1. monoclinic ZrTi₂TaN₄ (P2/m, #10), bismuth dopant on a tantalum site (Bi_{Ta}), 1 in 4: r2SCAN lattice constant a 5.394 Å, lattice constant b 3.125 Å, lattice constant c 5.416 Å, mean distance from the doped site to its 6 nearest neighbours 2.358 Å, change in volume per atom 3.422 %
2. trigonal Mg₂Pd₄In₃ (P3̄m1, #164), neutral missing indium atom (v_{In}) (14-fold site), 36-atom cell: PBEsol density of states within about 0.4 eV of the Fermi level 0.365 states/eV per atom
3. triclinic CuMnGaSeS₂ (P1, #1): PET-OMat-S (machine-learned potential) (remark: not the ground state) formation energy -0.53 eV per atom
4. monoclinic Cd₂Hg₂STe₃ (Cm, #8), (0 1 0) slab, 6.7 Å film: HISS calculated smallest direct gap 2.016 eV
5. monoclinic Ba₂GaSnAs (P2₁/m, #11): r2SCAN+SOC (remark: doubtful: it includes the strain energy of another functional's geometry) formation energy -0.93 eV per atom
6. tetragonal Cs₃MgH₅ (I4/mcm, #140), antimony dopant on a magnesium site (Sb_{Mg}), 1 in 4: HSE06 (remark: doubtful: it includes the strain energy of another functional's geometry) substitution energy 2.60 eV
7. orthorhombic Ta₅B₂Si (Fmmm, #69), tin dopant on a silicon site (Sn_{Si}), 1 in 4: HSE06 substitution energy 2.63 eV
8. rhombohedral RbCrSe₂ (R3m, #160), (112̄0) slab, 5.7 Å film: SCAN+rVV10 (remark: doubtful: the cell's symmetry or starting geometry may have kept it from a lower structure) electron affinity 3.16 eV